Cmcm TiSi2(010)/I4mm BaSrTi2O6(110) [perovskite (100)] Schottky contact by r2SCAN+rVV10 with HSE06 band edges (remark: this method failed a lab check: a barrier's change between two metals on one substrate) => n-type barrier height 0.31 eV, p-type barrier height 2.99 eV
GdB2/Si(111) by r2SCAN with HSE06 band edges (remark: this method failed its lab check; 4f levels left out) => n-type barrier height 0.44 eV, p-type barrier height 0.68 eV
ScRu/GaN(000-1) by r2SCAN with HSE06 band edges (remark: this method failed its lab check) => n-type barrier height 0.74 eV, p-type barrier height 2.41 eV
selenium impurity on the arsenic site at the Al(001)/GaAs(001) interface, arsenic-terminated, 1.56×10¹⁴ atoms/cm² by r2SCAN (remark: an idealized interface; this method failed its lab check on Si and Ge) => electron SBH 0.16 eV, hole Schottky barrier height 0.80 eV
Mg/AlGaN2(0001) by r2SCAN with HSE06 band edges (remark: this method failed its lab check) => n-type barrier height 0.52 eV, p-type barrier height 3.67 eV
Nb on Ga2AsP(001) by r2SCAN with HSE06 band edges (remark: this method failed a lab check: a barrier's change between two contacts on one III–V crystal; this method failed a lab check: a barrier's change between two nitrides or other such compounds on Si or Ge) => n-type barrier height 1.07 eV, p-type barrier height 0.74 eV
P63/mmc Lu(10-11) on F-43m YNiSb(110) by r2SCAN+rVV10 with HSE06 band edges (remark: this method failed a lab check: a barrier's change between two metals on one substrate) => n-type barrier height 0.17 eV, p-type barrier height 0.23 eV
P6_3/mmc TaS2(0001)/C2/c SnNb2O6(100) Schottky contact by r2SCAN+rVV10 with HSE06 band edges (remark: this method failed a lab check: a barrier's change between two metals on one substrate) => n-type barrier height 2.32 eV, p-type barrier height 0.17 eV
Ba on InAlAs2(110) by r2SCAN with HSE06 band edges (remark: this method failed a lab check: a barrier's change between two contacts on one III–V crystal; this method failed a lab check: a barrier's change between two nitrides or other such compounds on Si or Ge) => n-type barrier height 0.26 eV, p-type barrier height 1.10 eV
YCu2/6H-SiC(0001) by r2SCAN with HSE06 band edges (remark: this method failed its lab check) => n-type barrier height 1.01 eV, p-type barrier height 1.90 eV
HfOs on AlP(001) by r2SCAN with HSE06 band edges (remark: this method failed its lab check) => n-type barrier height 0.58 eV, p-type barrier height 1.68 eV
substitutional Se on the Ge site at the NiGe(010)/Ge(001) interface, 1.55×10¹⁴ atoms/cm² by HSE06 (remark: an idealized interface; the same calculation in r2SCAN failed its lab check) => electron SBH 0.62 eV, hole Schottky barrier height 0.13 eV